Computed values

[MACE-MPA-0+D3(BJ) (machine-learned potential)] MgZnGeSiAs4 (No. 82): elastic tensor component C44 = 36.05 GPa, highest phonon frequency at q = 0 for the cell used in the calculation = 372.2 cm⁻¹, excess enthalpy over a mechanical mixture of I-4 Zn2GeSiAs4 and I-4 Mg2GeSiAs4 = 15.36 meV per atom, ν (Hill average) = 0.348, polycrystalline P-wave velocity = 4.785 km/s, S-wave velocity of the polycrystalline material = 2.309 km/s